Within rVV10, HfSnN2F2 (space group P-4m2, #115) is found to have a calculated min. direct gap of 1.492 eV.

IrNi3Si8 (space group P4/mmm, #123) was studied in DFT (LDA), where its ΔHf equals -0.5 eV atom⁻¹.

Ta5HfC3Si3 (space group Cm, #8) (biaxially strained by -3% in the (001) plane) was studied in DFT-PBE, where its density of states N(E) averaged over approximately EF ± 0.4 eV equals 0.383 states/eV per atom.

ReNiP (space group Pnma) (on the lattice of MnNiP) was studied in DFT-r2SCAN, where its density of states N(E) averaged over approximately EF ± 0.4 eV equals 0.630 states/eV per atom.

Within DFT (LDA), Ge2Si (space group C2/m) (at 8 GPa) is found to have a lowest optical-branch frequency at the BZ center (negative for an imaginary mode) of 81.73 1/cm.

Within SCAN, an atomically thin sheet of NiCl2 is found to have a CBM depth below vacuum of 4.7 eV.

Within PET-OMAD-S (machine-learned potential), Li4SrSe2Br2 (space group P4/mmm, #123) is found to have a GH of 8.23 GPa, an E_VRH of 22.29 GPa, an elastic stiffness coefficient c11 of 43.31 GPa, an elastic stiffness coefficient c12 of 17.20 GPa, an elastic stiffness coefficient c13 of 17.10 GPa and an elastic stiffness coefficient c33 of 39.41 GPa.

ordered Mg0.5Zn0.5In2O4 (space group F-43m, #216) (biaxially strained by -1% in the (001) plane) was studied in DFT-PBE, where its electron band mass equals 0.20 m₀.

Within DFT-PBEsol, wurtzite GaBi (space group P63mc) is found to have a crystallographic density Dx of 7.314 g/cm3, a mean distance to the closest neighbouring atom of 2.736 Å, a unit-cell parameter a of 4.465 Å, a unit-cell parameter c of 7.328 Å and a ⟨d⟩ from the Bi site to its 4 NNs of 2.739 Å.

Within DFT (LDA), MnZnTe2 (space group R3m) (remark: not the ground state) is found to have a crystallographic density Dx of 5.617 g/cm3, a mean distance to the closest neighbouring atom of 2.618 Å, a unit-cell parameter a of 4.272 Å, a unit-cell parameter c of 21.07 Å and a shortest interatomic distance involving Zn of 2.613 Å.

Within DFT-PBEsol, CuAl2-type CrSb2 (non-spin-polarized) is found to have a density of states N(E) averaged over approximately EF ± 0.4 eV of 1.084 states/eV per atom and an energy relative to the FM-initialized state of 143.3 meV per Cr atom.

InBAs2 (space group P-4m2, #115) was studied in revPBE, where its calculated E_gap equals 0.0 eV.